{"formula": "tetragonal BaAl₂Po₄", "sg": "#97", "xc": "BEEF-vdW", "electron band mass [m_e]": 0.28}
{"formula": "tetragonal Ra₂LaMoO₆", "sg": "#139", "xc": "r2SCAN", "a [Å]": 6.147, "lattice parameter c [Å]": 8.692}
{"formula": "triclinic Y₂Zr₂N₃", "sg": "#2", "xc": "r2SCAN", "a [Å]": 3.401, "b-axis lattice constant [Å]": 5.755, "lattice parameter c [Å]": 5.981}
{"formula": "Ag2AlBO4", "sg": "I-4", "case": "(100) surface, 12.0 Å film", "xc": "optPBE-vdW", "E_vac − E_CBM [eV]": 4.73}
{"formula": "hexagonal Nb₄AlC₂As(11-20) slab", "sg": "#187", "case": "thickness t = 4.8 Å", "xc": "AM05", "density of states within about 0.2 eV of the Fermi energy [states/eV per atom]": 0.635}
{"formula": "tetragonal ScNi₂Ge₂(1 0 0) slab", "sg": "#139", "case": "thickness t = 5.8 Å", "xc": "r2SCAN+rVV10", "density of states within about 0.2 eV of the Fermi energy [states/eV per atom]": 0.661}
{"formula": "tetragonal Ca₄PtAu", "sg": "#123", "xc": "vdW-DF-C09", "minimum optical phonon frequency ω_min at the Γ point (imaginary modes negative) [cm^-1]": 57.09}
{"formula": "Nb2MoSi2", "sg": "P4/mbm", "xc": "PBEsol", "elastic modulus C33 [GPa]": 307.2, "elastic modulus C44 [GPa]": 154.3, "Voigt-Reuss-Hill Poisson ratio ν_VRH": 0.254, "polycrystalline longitudinal elastic wave velocity vl [km s⁻¹]": 7.240, "polycrystalline transverse sound velocity [km s⁻¹]": 4.155, "Debye temperature from elastic wave velocities [K]": 556.1}